Computed values

In4PAsBi2 in Amm2, No. 38 by optPBE-vdW -> energy of formation -0.04 eV/atom
VNbRbCsN4 in F-43m, No. 216 by r2SCAN -> energy of formation -1.00 eV/atom
RhCo in P-3m1 by PET-OMat-S (machine-learned potential) -> energy of formation 0.07 eV/atom
Bi2Ni2HfMg in I-42d, No. 122 by PBEsol -> energy of formation -0.35 eV/atom